First-principles data

Formula & System & Theory & Remark & Bader charge of Mo (ground state) [e] & Bader charge of Mo (with the core hole, counting its charge) [e] & Range of the initial-state Mo 3d5/2 shifts over the like atoms (highest less lowest) [eV] \\
\hline
clean (110) surface of molybdenum & surface Mo atom (bonded to 10 Mo, and to In of the adsorbate; level with the adsorbate-free surface's top heavy atom; one of 4 alike) beside reacted InMe3 (split into CH3In (on Mo) and 2 × CH3 (on Mo)), adsorption density 0.89 nm⁻² & r2SCAN on r2SCAN+rVV10 geometries & other products may be lower & -0.07 & -0.53 & 0.22 \\